Formula; System; Method; Remark; Adsorption energy difference from the bare surface (positive if weaker) [eV]
CH3CH2OH adsorbed on Mo(110) precovered with 1.1 PhMe per nm²; lateral cell area: 1.75 nm²; RPBE//rev-vdW-DF2; "the same calculation in rev-vdW-DF2 missed its lab check on clean surfaces; the clean surface's cell may differ in width"; 0.05
RuCl4 on CO-precovered Ru(0001) (7.9 CO/nm²); lateral cell area: 1.02 nm²; rev-vdW-DF2; "this method missed its lab check on clean surfaces; it may split as it lands"; 1.92